Within LDA, CaZr2TeO8 (space group Cmmm, #65) (remark: doubtful: it includes the strain energy of another functional's geometry) is found to have a formation enthalpy of -3.0 eV per atom. Within PBEsol, Pb2HfZrO6 (space group R3, #146) is found to have a formation enthalpy of -2.5 eV per atom.